First-principles data

trigonal Al2AsSb (P3m1), +2% [1-100] uniaxial strain; DFT (LDA) (remark: doubtful: the gap is so narrow that the bands may be inverted); directionally averaged hole effective mass (harmonic mean) 0.238 m0
cubic CsGeCl3 (caesium germanium chloride) (Pm-3m), lattice fixed to that of CsGeBr3; TASK; directionally averaged hole effective mass (harmonic mean) 0.189 m0
Cu2WS2Se2, 2D sheet, both in-plane lattice constants changed by -0.8%; DFT-PBE; directionally averaged hole effective mass (harmonic mean) 0.505 m0
orthorhombic Pb3ZrTi2O9 (Cmmm); PBEsol+U; directionally averaged hole effective mass (harmonic mean) 0.462 m0
trigonal WMoSe2Te2 (P3m1), (0001) in-plane biaxial strain of +1%; MS2; directionally averaged hole effective mass (harmonic mean) 1.011 m0
cubic lanthanum aluminum oxide (Pm-3m), biaxially strained by +1.6% in the (001) plane, cell otherwise fixed; DFT (LDA) (remark: doubtful); directionally averaged hole effective mass (harmonic mean) 0.895 m0
orthorhombic BaPbTi2O6 (Pmm2), (100) in-plane biaxial strain of -3%; AM05 (remark: doubtful: it relaxed to a cell whose proportions differ from the given one's by over 8%); directionally averaged hole effective mass (harmonic mean) 1.244 m0; strain-induced change in total energy 15.16 meV/atom; average in-plane stress (tensile positive) -6.651 GPa
monoclinic YSc4InN6 (Cm), -4.5% [010] uniaxial strain; DFT (r2SCAN); directionally averaged hole effective mass (harmonic mean) 0.472 m0; strain-induced change in total energy 28.07 meV/atom; longitudinal stress in uniaxial tension (+) or compression (−) -17.00 GPa
CdPbTe2 (R3m); RPBE; directionally averaged hole effective mass (harmonic mean) 0.472 m0
cubic perovskite potassium trifluorozincate (Pm-3m); r2SCAN+D4 (remark: doubtful); directionally averaged hole effective mass (harmonic mean) 1.222 m0
rhombohedral Ga6AlP3As4 (R3m), uniaxial ε_[11-20] = +3%, ε⊥ = 0; AM05; directionally averaged hole effective mass (harmonic mean) 0.152 m0
rhombohedral NaLiTa2O6 (R3), (10-10) in-plane biaxial strain of -1%; DFT-PBE; directionally averaged hole effective mass (harmonic mean) 2.721 m0; strain-induced change in total energy 2.076 meV/atom; average in-plane stress (tensile positive) -2.615 GPa
15R-zinc(II) sulfide (R3m), applied [1-100]–[0001] shear of +1.12%; BLYP; directionally averaged hole effective mass (harmonic mean) 0.387 m0; strain-induced change in total energy 0.268 meV/atom; shear stress τ 0.352 GPa; vs measured: unstrained ZnS (phase not stated): hole mass 0.59 m_e
tetragonal Ag4FCl3 (P4/mmm), (110) in-plane biaxial strain of +0.5%; GFN1-xTB (tight binding); directionally averaged hole effective mass (harmonic mean) 0.984 m0; strain-induced change in total energy 0.343 meV/atom; average in-plane stress (tensile positive) 0.535 GPa
monoclinic Cs2O6BrCl (Cm); DFT-PBEsol; directionally averaged hole effective mass (harmonic mean) 2.529 m0
rhombohedral Al5P2As3 (R3m); DFT-PBE; directionally averaged hole effective mass (harmonic mean) 0.282 m0